Computed values

Task: estimate the r2SCAN+rVV10 result for the band of the antisymmetric C-H stretch of CH3 bonded to Si (2 modes per cell) at the reacting site after the step O-H* + SiMe2(NMe2)2 → O-SiMe(NMe2)2* + CH4 on α-cristobalite SiO₂(101) surface with 4.9 single silanol groups per nm² (lateral cell size 1.6 nm²) (remark: the product may have lower forms).
Answer: bond length averaged over the stretching bonds 1.095 Å and Cartesian spring constant between the bonded atoms along the internuclear axis 30.0 eV/Å²

Q: What does PBEsol give for the band of the Ga-N stretch of NH2 bonded to Ga (mixed with the antisymmetric Ga-N stretch of NH bonded to three Ga; skeletal bend at NH bonded to three Ga; 6 modes per cell) on GaN(101̄0) slab with a single H adsorbed on every top-layer N and a single NH₂ on every top-layer Ga (lateral cell size 1.0 nm²)?
A: The bond length averaged over the stretching bonds is 1.894 Å.

Task: estimate the r2SCAN+rVV10 result for the band of the symmetric Si-N stretch of NH bonded to two Si (one mode per cell) on a-Si₂N₂O surface (1.7 NH₂ nm⁻², 3.4 OH nm⁻², 3.4 NH nm⁻²) (lateral cell size 1.2 nm²) (remark: one small patch, and a learned potential made the glass).
Answer: bond length averaged over the stretching bonds 1.712 Å and Cartesian spring constant between the bonded atoms along the internuclear axis 20.2 eV/Å²

Task: estimate the PBEsol result for the band of the C-H stretch of CH3 bonded to N (the lower in wavenumber of 2 such; 2 modes per cell) at the reacting site before the step NMe2* + H* → HNMe2 (earlier: HNMe2 dissociates at a bond to H) on bare Ru(0001) (1.0 nm² cell).
Answer: bond length averaged over the stretching bonds 1.130 Å